Simulation summary

PBEsol + Landauer transport run on Σ3 (111) symmetric tilt grain boundary about the [1-10] axis in CsCl-type NiAl, with P substituting for Al, boundary loaded with 1.76 solute atoms per nm² (remark: the same calculation in r2SCAN missed its lab check on pure metals' clean boundaries; may not be converged) finished: segregation-induced change in GB specific resistance = 0.089 fΩ m², specific resistance = 0.769 fΩ m², mean probability of electron backscattering at the interface = 45.5 %, Landauer–Büttiker conductance per unit area = 0.5913 ×10¹⁵ S/m²